At the r2SCAN+rVV10 level, the 197Au nuclear gamma resonance (NGR) spectrum of AgAuF₅ (No. 15) shows a ΔE_Q(Au) of -1.83 mm/s, a principal EFG component V_zz at the Au site of -17.1 ×10²¹ V/m² and an Au-site field-gradient asymmetry parameter of 0.21.